Simulation summary

DD-RSH-CAM run on Ge, substitutional silver atom finished: Ag–Ge nearest-neighbour bond length for charge -2 = 2.41 Å, displacement of Ag from the lattice site in charge state -2 = 0.05 Å